Computed values

Crystal & Case & Method & Remark & Result \\
\hline
S–Ru pair (neutral atoms, isolated) & lowest electronic state found, relative to the separate atoms & scalar-relativistic ωB97M-V & not checked against measurements & pair potential V(r) at r = 0.25 Å 7637.5 eV; pair potential V(r) at r = 0.3 Å 5038.3 eV; pair potential V(r) at r = 0.35 Å 3509.8 eV; pair potential V(r) at r = 0.4 Å 2467.8 eV; pair potential V(r) at r = 0.45 Å 1759.1 eV; pair potential V(r) at r = 0.5 Å 1289.2 eV \\
Ca–Rh pair (neutral atoms, isolated) & lowest electronic state found, relative to the separate atoms & scalar-relativistic LDA & not checked against measurements & pair potential V(r) at r = 0.6 Å 896.2 eV; pair potential V(r) at r = 0.7 Å 522.2 eV; pair potential V(r) at r = 0.8 Å 299.4 eV; pair potential V(r) at r = 0.9 Å 175.2 eV; pair potential V(r) at r = 1 Å 104.8 eV; pair potential V(r) at r = 1.1 Å 62.95 eV \\